Computed values

* MgSrBaTe3 in Pnma, at 300 K: r²SCAN+rVV10 cubic anharmonic force as a percentage of the harmonic force at classical thermal displacements 21, percent of heat-carrying phonon scattering due to four-phonon processes 12, percentage contribution of tunneling to thermal conductivity 15
* Ti2ZnMgO6 in R3, at 600 K: r²SCAN cubic anharmonic force as a percentage of the harmonic force at classical thermal displacements 21, percent of heat-carrying phonon scattering due to four-phonon processes 17, percentage contribution of tunneling to thermal conductivity 27
* paramontroseite VO2, at 300 K: r²SCAN+U cubic anharmonic force as a percentage of the harmonic force at classical thermal displacements 14, percent of heat-carrying phonon scattering due to four-phonon processes 5, percentage contribution of tunneling to thermal conductivity 4
* CrMg2N3 in Cmc21, at 300 K: r²SCAN cubic anharmonic force as a percentage of the harmonic force at classical thermal displacements 15, percent of heat-carrying phonon scattering due to four-phonon processes 7, percentage contribution of tunneling to thermal conductivity 1
* alpha-CuI2O6, at 300 K: r²SCAN cubic anharmonic force as a percentage of the harmonic force at classical thermal displacements 17, percent of heat-carrying phonon scattering due to four-phonon processes 14, percentage contribution of tunneling to thermal conductivity 20
* Co2O3 in Pbca, at 300 K: r²SCAN+U cubic anharmonic force as a percentage of the harmonic force at classical thermal displacements 10, percent of heat-carrying phonon scattering due to four-phonon processes 1, percentage contribution of tunneling to thermal conductivity 1
* HfPN3 in C2/c, at 300 K: r²SCAN cubic anharmonic force as a percentage of the harmonic force at classical thermal displacements 12, percent of heat-carrying phonon scattering due to four-phonon processes 9, percentage contribution of tunneling to thermal conductivity 5
* Ga5AgSe8 in C2, at 300 K: r²SCAN cubic anharmonic force as a percentage of the harmonic force at classical thermal displacements 18, percent of heat-carrying phonon scattering due to four-phonon processes 14, percentage contribution of tunneling to thermal conductivity 4